| formula | symmetry | case | theory | remark | result | lab value |
|---|---|---|---|---|---|---|
| AlCu | No. 166 | -0.5% biaxial strain in the (10-10) plane | DFT (PBE) | - | electronic density of states near the Fermi level (within about 0.2 eV) 0.316 states/eV per atom; E(ε) − E(0) 0.284 meV per atom; ⟨σ_∥⟩ (tension positive) -0.729 GPa | - |
| NbN | No. 109 | -1.5% biaxial strain in the (001) plane | r2SCAN meta-GGA | - | E(ε) − E(0) 13.16 meV per atom; ⟨σ_∥⟩ (tension positive) -12.95 GPa | - |
| zinc-blende Si0.5Ge0.5 | - | +1% uniaxial strain along [111] | DFT (PBEsol) | - | theoretical bandgap energy 0.44 eV | Si0.5Ge0.5 (alloy, amorphous): optical gap = 1.45 eV (film, hydrogenated a-Si,Ge:H, about 50 at.% Ge, glow discharge, Tauc plot) |
| Sr2TiSnO6 | No. 123 | at 4 GPa | WC | - | atomic volume 12.5 A^3/atom | - |
| CaMnF4 | No. 140 | +2.4% biaxial strain in the (001) plane | SevenNet-l3i5 (machine-learned potential) | without LO-TO splitting | highest Γ-point phonon frequency 415 cm^-1 | - |
| W3MoS6Se2 | Imm2 | +1% biaxial strain in the (010) plane | GFN1-xTB (tight binding) | - | electron band mass 0.72 m₀ | - |
| Ta2NbP3 | No. 189 | - | DFT (PBEsol) | - | enthalpy of formation -1.04 eV per atom | - |
| CoV2Se4 | No. 12 | +2% uniaxial strain along [100] | r2SCAN meta-GGA | - | length of lattice vector a 12.99 Å; b-axis lattice constant 3.371 Å; c-axis lattice parameter 6.119 Å; crystal density 6.646 g/cm3; mean nearest-neighbor separation 2.424 Å; minimum distance from Co to its nearest neighbors 2.407 Å | - |
| ordered GaSb0.8As0.2 | No. 160 | - | PET-OMat-S (machine-learned potential) | - | elastic stiffness coefficient c44 25.98 GPa; ν_H 0.238; hardness (Vickers, empirical estimate) 4.436 GPa; polycrystalline longitudinal sound velocity 4.033 km/s; transverse sound velocity v_t of the polycrystalline aggregate 2.365 km/s; Debye temperature from elastic constants 254.7 K | - |
| ordered AlP0.25As0.75 | No. 38 | - | MS2 | - | hole conductivity effective mass (directional harmonic mean) 0.298 m₀ | - |
| Nb3WO8 | No. 65 | at 3 GPa | r2SCAN meta-GGA | - | length of lattice vector a 6.967 Å; b-axis lattice constant 7.001 Å; c-axis lattice parameter 5.665 Å; crystal density 7.098 g/cm3; mean nearest-neighbor separation 1.986 Å; minimum distance from W to its nearest neighbors 1.921 Å | - |
| NaLi2F3 | No. 10 | +0.5% biaxial strain in the (010) plane | DFT-LDA | - | theoretical lowest direct bandgap 7.292 eV | - |
| ordered Cd0.5Zn0.5S | No. 160 | - | PET-MAD-S 1.6 (machine-learned potential) | without LO-TO splitting | highest Γ-point phonon frequency 329 cm^-1 | - |
| ordered InSe0.25S0.75 | No. 6 | +1.2% shear strain between [001] and [010] | MS2 | doubtful: the k-points may have missed a band edge, or a crossing of bands | theoretical bandgap energy 1.10 eV | - |
| BaAl2SnO6 | R32 | at 4.5 GPa | PET-OMat-S+D3(BJ) (machine-learned potential) | - | atomic volume 10.9 A^3/atom | - |
| C15 SrPd2 | - | - | r2SCAN meta-GGA | - | minimum optical phonon frequency ω_min at the Γ point (imaginary modes negative) 80.44 cm^-1 | - |